Computed values

Formula & Space group & Method & Remark & ΔH$_{mix}$ relative to ThRhAl (P-62m) and ThRhGa (P-62m) [meV/atom] \\
\hline
Th3Rh3Al2Ga & Amm2 & DFT (LDA) & doubtful: it includes the strain energy of another functional's geometry & -3.749 \\